First-principles data

We ran PBE+D3(BJ) on a nanosheet of orthorhombic GeAsSe (space group No. 52) (1 layer) and found that its mean nearest-neighbour (NN) spacing is 2.411 Å, its distance between the outermost atomic planes is 3.437 Å, its lattice parameter a is 5.037 Å and its lattice parameter b is 10.25 Å.
We ran PBE on triclinic In4AlSb4As (space group No. 1) and found that its mean separation ⟨d⟩ between arsenic and its 4 closest neighbors is 2.657 Å.
When a substitutional tungsten impurity at the hafnium site in rhombohedral HfTi3N4 (space group No. 166) (1 in 4) is calculated with PBEsol, the density of electronic states g(E) within roughly 0.4 eV on either side of the Fermi level is 0.383 states/eV per atom.
We ran PBEsol+D3 on the (10-10) wurtzite MgTe surface (15.8 Å film) (remark: doubtful: it includes the strain energy of another functional's geometry) and found that its E_surf is 0.44 J m-2.
We ran PBE on the (11-20) trigonal GaAl2Sb3 surface (space group No. 156) (6.6 Å film) and found that its valence band maximum below the vacuum level is 4.80 eV.
We ran r2SCAN+rVV10 on Sb substituting for Nb in NbMoSe2Te2 (space group P-6m2) (1 in 4) and found that its lattice parameter a is 3.576 Å, its lattice constant c is 13.33 Å, its average nearest-neighbor distance at the 6-coordinate dopant site is 2.772 Å and its relative change in volume per atom is 3.491 %.
We ran MACE-MPA-0 (machine-learned potential) on the (100) ferroelectric orthorhombic HfO2 surface (10.4 Å film) (remark: doubtful: the cells may differ in a second way, such as a distortion that only some of them made, so their differences needn't come from the stated change) and found that its E_surf is 1.05 J m-2.
We ran PBEsol on IrCo6 (space group C2/m) and found that its lattice parameter a is 8.271 Å, its lattice parameter b is 2.530 Å, its lattice constant c is 7.381 Å, its density is 11.78 g/cm3, its mean nearest-neighbour (NN) spacing is 2.440 Å and its β (conventional cell) is 95.03 degrees.
When the (10-10) trigonal GaAl5N6 surface (space group No. 157) (4.7 Å film) is calculated with PBEsol, the mean nearest-neighbour (NN) spacing is 1.830 Å, the vertical distance between the film's topmost and bottommost nuclei is 3.233 Å and the shortest interatomic distance is 1.795 Å.
When L21 Co2FeAl is calculated with PBEsol (remark: doubtful: the average over energy may be far from the value at the Fermi level itself, and can even change the other way), the density of electronic states g(E) within roughly 0.4 eV on either side of the Fermi level is 0.426 states/eV per atom and the near-E_F spin polarization is -1.73 %.
When the (11-20) trigonal TaWC surface (space group No. 156) (4.6 Å film) is calculated with PET-MAD-S 1.6 (machine-learned potential), the E_surf is 3.70 J m-2.
When cubic ZrNb2 (space group No. 227) is calculated with rSCAN, the density of electronic states g(E) within roughly 0.4 eV on either side of the Fermi level is 1.578 states/eV per atom.